Simulation summary

At the SG4 level, Cs2Cu2ZrTe4 (space group P1) (remark: doubtful: it includes the strain energy of another functional's geometry) shows a ΔE relative to the C222 ordered structure (100% unlike pairs) of 117.4 meV/atom.

At the B1WC level, K2Au2ZrTe4 (space group C2) (remark: doubtful: it includes the strain energy of another functional's geometry) shows a ΔE relative to the C222 ordered structure (100% unlike pairs) of 127.4 meV/atom.

According to DFT-PBEsol, Cs2Cu2HfSe4 (space group C2) (remark: doubtful: it relaxed to a cell whose proportions differ from the given one's by over 8%) has a ΔE relative to the C222 ordered structure (100% unlike pairs) of 126.7 meV/atom.

At the optB88-vdW level, Rb2Li2ZrS4 (space group C2) (remark: doubtful: it includes the strain energy of another functional's geometry) shows a ΔE relative to the C222 ordered structure (100% unlike pairs) of 114.5 meV/atom.

At the MACE-MPA-0 (machine-learned potential) level, K2Ag2TiS4 (space group P2) (C222 site ordering, fraction of unlike pairs = 50%) shows a ΔE relative to the C222 ordered structure (100% unlike pairs) of 39.58 meV/atom.